DFT results

According to optB88-vdW//r2SCAN+rVV10, the reaction AlMe3 → AlMe2* + Me* (AlMe3 = trimethylaluminium) at a full inhibitor layer of butanethiol (bound by BuSH → C4H9S* + ½ H2; 5.7 per nm²) on Ru (0001), bare (1.57 nm² cell) (remark: not checked against measurements; the inhibitors move aside, over an unknown barrier) has a ΔE, separated reactants → adsorbed products of 0.46 eV.

According to rev-vdW-DF2, the reaction H2* + F* → HF* + H* on Mo(110) precovered with 8.0 O per nm² (1.12 nm² cell) (remark: not checked against measurements) has a ΔE of reaction with adsorbates at infinite separation of 0.36 eV.